* gas-phase reaction IrI3 + NH3 → IrI2(NH2) + HI: CCSD(T)//PBE0-D3(BJ) (remark: not checked against measurements; a ground state's spin is unsure; the program warned about an electronic state; the products need a change of spin; the barrier from the reactants' complex may be much higher) activation enthalpy at 298 K (one step, from separated reactants) 6.3 kJ/mol
* bare Ru(0001) surface, bis(cyclopentadienyl)ruthenium adsorbed on a full inhibitor layer of trimethoxy(propyl)silane (bound by Si(nPr)(OMe)3 → SiC6H15O3* + ½ H2; 1.9 per nm²), 1.57 nm² supercell: rev-vdW-DF2//r2SCAN+rVV10 (remark: not checked against measurements) molecular adsorption energy (negative if bound) -0.62 eV